Computed values

EAM (force field) run on Ta5Au3 in P4/mmm (remark: doubtful: it relaxed to a cell whose proportions differ from the given one's by over 8%) finished: stiffness matrix element C11 = 281.4 GPa, stiffness matrix element C12 = 32.19 GPa, stiffness matrix element C13 = 119.2 GPa, stiffness matrix element C33 = 189.7 GPa, stiffness matrix element C44 = 30.95 GPa
PBEsol run on SrTiO3 in R-3c (remark: doubtful: the cell is unstable against strain in DFT) finished: stiffness matrix element C11 = -203.3 GPa, stiffness matrix element C12 = 658.6 GPa, stiffness matrix element C13 = 105.3 GPa, stiffness matrix element C33 = 318.9 GPa, stiffness matrix element C44 = -218.3 GPa
SevenNet-0 (machine-learned potential) run on Li2CdSn in F-43m finished: stiffness matrix element C11 = 30.94 GPa, stiffness matrix element C12 = 33.86 GPa, stiffness matrix element C44 = 15.45 GPa
PET-OMat-S (machine-learned potential) run on MnFe2Pt2Pd5 in P4mm finished: stiffness matrix element C11 = 93.62 GPa, stiffness matrix element C12 = -84.06 GPa, stiffness matrix element C13 = 43.15 GPa, stiffness matrix element C33 = 148.6 GPa, stiffness matrix element C44 = 86.88 GPa
r2SCAN run on SrPdSb2O6 in R3, on the lattice of SrPdBi2O6 finished: stiffness matrix element C11 = 90.64 GPa, stiffness matrix element C12 = 87.48 GPa, stiffness matrix element C13 = 10.01 GPa, stiffness matrix element C33 = -7.69 GPa, stiffness matrix element C44 = 6.26 GPa
SevenNet-0 (machine-learned potential) run on Sr3Ta2O8 in R-3m finished: stiffness matrix element C11 = 102.7 GPa, stiffness matrix element C12 = 48.10 GPa, stiffness matrix element C13 = 70.50 GPa, stiffness matrix element C33 = 195.8 GPa, stiffness matrix element C44 = -5.66 GPa
SevenNet-l3i5 (machine-learned potential) run on PdAuP2 in P-3m1, at 2 GPa finished: stiffness matrix element C11 = 188.5 GPa, stiffness matrix element C12 = 153.4 GPa, stiffness matrix element C13 = 144.7 GPa, stiffness matrix element C33 = 239.4 GPa, stiffness matrix element C44 = -36.53 GPa
PET-OMat-S (machine-learned potential) run on bcc U (remark: doubtful: the cell is unstable against strain in DFT) finished: stiffness matrix element C11 = 33.24 GPa, stiffness matrix element C12 = 137.9 GPa, stiffness matrix element C44 = 19.92 GPa
r2SCAN run on Lu2NBi in P4/nmm (remark: doubtful: the cell is unstable against strain in DFT) finished: stiffness matrix element C11 = 117.4 GPa, stiffness matrix element C12 = 141.3 GPa, stiffness matrix element C13 = 26.46 GPa, stiffness matrix element C33 = 137.9 GPa, stiffness matrix element C44 = 24.34 GPa
PBEsol run on Rb3TaSeTe3 in R3m finished: stiffness matrix element C11 = 16.21 GPa, stiffness matrix element C12 = 10.10 GPa, stiffness matrix element C13 = 9.08 GPa, stiffness matrix element C33 = 24.09 GPa, stiffness matrix element C44 = 5.33 GPa
PET-OMat-S (machine-learned potential) run on Na2Zn2GeSn in P-6m2, on the lattice of Sr2Zn2GeSn finished: stiffness matrix element C11 = 45.29 GPa, stiffness matrix element C12 = 22.22 GPa, stiffness matrix element C13 = 14.25 GPa, stiffness matrix element C33 = -0.37 GPa, stiffness matrix element C44 = 4.89 GPa
SevenNet-0 (machine-learned potential) run on CoAl8 in I4/mmm finished: stiffness matrix element C11 = 81.34 GPa, stiffness matrix element C12 = 90.71 GPa, stiffness matrix element C13 = 65.71 GPa, stiffness matrix element C33 = 117.9 GPa, stiffness matrix element C44 = 5.94 GPa
PET-OMAD-S (machine-learned potential) run on YPd4Cu2Cd in R-3m finished: stiffness matrix element C11 = 186.8 GPa, stiffness matrix element C12 = 119.0 GPa, stiffness matrix element C13 = 99.09 GPa, stiffness matrix element C33 = 186.8 GPa, stiffness matrix element C44 = 12.54 GPa
MACE-MPA-0 (machine-learned potential) run on PdCoSn6 in R-3 (remark: doubtful: the cell is unstable against strain in DFT) finished: stiffness matrix element C11 = 76.65 GPa, stiffness matrix element C12 = 78.46 GPa, stiffness matrix element C13 = 55.85 GPa, stiffness matrix element C33 = 61.88 GPa, stiffness matrix element C44 = -155.7 GPa
r2SCAN run on NbVN in P4/nmm (remark: doubtful) finished: stiffness matrix element C11 = 502.9 GPa
CHGNet 0.3.0 (machine-learned potential) run on HfRh3B in Pm-3m, on the lattice of LaRh3B finished: stiffness matrix element C11 = 186.8 GPa, stiffness matrix element C12 = 126.9 GPa, stiffness matrix element C44 = -2.51 GPa